{"compound": "4H-silicon carbide", "system": "Al-C pair (Al_Si–Cᵢ), 4H polytype, charge 0, spin 1/2, on the quasi-cubic site of Si, about Cs symmetry, nucleus: C with 4 Si at 1.88 to 1.91 Å, 2.72 Å from the atom with the most spin, mean of 2 alike", "method": "DD-PBE0 on HSE06 geometries", "carbon-13 contact hyperfine coupling [MHz]": 44.3, "dipolar part of the ¹³C hyperfine interaction, (A∥ − A_iso)/2 [MHz]": 4.02, "spin density integrated over the atom's Voronoi cell [electrons]": 0.042}